Calculated properties

Compound & System & Functional & Remark & Quadrupole coupling C_Q of ¹⁷O [MHz] \\
\hline
a-InGaZnO₄ cooled at a rate of 270 × 10¹² K/s & O atom (bonded to 1 In and 3 Zn; 3.48 Å from the defect) at interstitial H (charge -1; as a hydroxyl; nearest metals Zn at 2.4 Å, Ga at 2.4 Å, Ga at 2.5 Å, In at 2.7 Å and Zn at 2.7 Å) & HSE06 on r2SCAN geometries & such values missed their lab check; a learned potential made the glass; the structure isn't a minimum in HSE06; it may ionize in a larger cell; metals trap two of the electrons, and in HSE06 such forms are almost never as stable as charge +1; the sign means little, as η is near 1 & -0.94 \\